[r²SCAN] Pt2Pd8MgInGe2 in #139: unit-cell parameter a = 5.657 Å, unit cell dimension c = 14.00 Å, calculated density = 11.31 g/cm^3, mean distance to the closest neighbouring atom = 2.588 Å, shortest In–neighbor distance in the first coordination shell = 2.829 Å, first-shell In bond distance (max.) = 2.842 Å
[LDA] Ag8Ni in I4/mmm, -1.5% biaxial strain in the (001) plane: calculated Eg = 0.0 eV
[MACE-MPA-0 (machine-learned potential)] Ta3WSi2C6 in P3m1: B0 = 184 GPa
[PBEsol] TaNb2MoC4 in #1, P1 order: formation energy = -0.5 eV per atom